Formula, Symmetry, Case, Theory, Remark, Calculated energy gap [eV], measured
lithium gallium selenide (LiGaSe2), P-4m2, -, MGGAC, -, 2.60, "LiGaSe2 (Pna21): band gap 3.34 eV (single crystal, 298 K)"
Li2LuO6Cl, R-3, at p = 8 GPa, DFT-HSE06, -, 3.93, -
HfZrMoTe6, P3m1, -, LDA (VWN), -, 0.00, -
MnP-type PdSi, Pnma, -1% biaxial strain in the (001) plane, DFT-HSE06, -, 0.00, "unstrained PdSi (B31, Pnma): band gap 0 eV (a metal, no gap)"
LaPtSb, Cmcm, -, r²SCAN+SOC, -, 0.00, -
Mo3Ru2Cu, P4/mmm, -, HSE12, -, 0.00, -
cobalt carbodiimide (CoCN2), P63/mmc, -, HSE12s, "doubtful: a missing or small moment may come from starting with too little spin, or none", 0.00, -
Sr2HgO2Cl2, C2/m, -, LAK, -, 4.04, -
TaW3Mo2, Cmm2, -, HISS, -, 0.00, -
RbNa2CuO2, I4mm, -, DFT (LDA), -, 1.48, -
TaNiSi, F-43m, "biaxial ε∥ = -2%, (001) plane", DFT-HSE06, -, 0.00, -
HZO (HfZrO4), Pc, "biaxial ε∥ = +0.5%, (001) plane", DSH+SOC, -, 6.55, -
MgAu2F8, C2/m, -, DFT-r2SCAN, -, 2.03, -
Tl2PdCl3Br, Amm2, "+1.6% strain along the [001] axis, no transverse cell relaxation", DFT-HSE06, -, 2.02, -
BaZn3O4, Cmmm, -, HSE12s, -, 1.95, -
purple plague (AuAl2), Fm-3m, "biaxial ε∥ = -0.5%, (111) plane", HSEsol+SOC, -, 0.00, "unstrained AuAl2 (Fm-3m): band gap 0 eV (a metal, no gap)"